We ran DFT (r2SCAN) on GaO4ScZn in #91 and found that its E_f is -2.57 eV per atom.
When Al5SiSr5 in #187 is calculated with DFT (r2SCAN), the E_f is -0.31 eV per atom.
We ran DFT (r2SCAN) on HfMgPd in #129 and found that its E_f is -0.54 eV per atom.
When AlCuS4Zn2 in #121 is calculated with r2SCANh, the E_f is -1.02 eV per atom.
We ran DFT (r2SCAN) on Y5Co19P12 in P-62m and found that its E_f is -0.83 eV per atom.
We ran DFT (r2SCAN) on Bi2MnO6Sc in #14 and found that its E_f is -2.07 eV per atom.
When AgAsGa2Se2 in #119 is calculated with DFT (r2SCAN), the E_f is -0.49 eV per atom.
We ran DFT (r2SCAN) on SrSb4O11 in P6322 and found that its E_f is -1.75 eV per atom.
We ran r2SCAN+U on CsCu3O2 in #164 and found that its E_f is -0.89 eV per atom.
When CaCu4Ga in #187 is calculated with DFT (r2SCAN), the E_f is -0.21 eV per atom.
We ran DFT (r2SCAN) on Ge2MgTm2 in #127 and found that its E_f is -0.85 eV per atom.
When LaYO3 in P3m1 is calculated with DFT (r2SCAN), the E_f is -3.72 eV per atom.
When Cd3TeO6 in R-3 is calculated with DFT (r2SCAN), the E_f is -1.33 eV per atom.
When CuIn5Te8 in #5 is calculated with r2SCAN+rVV10, the E_f is -0.40 eV per atom.
When CdGaNO in #31 is calculated with DFT (r2SCAN), the E_f is -0.91 eV per atom.
When AsIn2P in #115 is calculated with hybrid DFT (HSE06), the E_f is -0.34 eV per atom.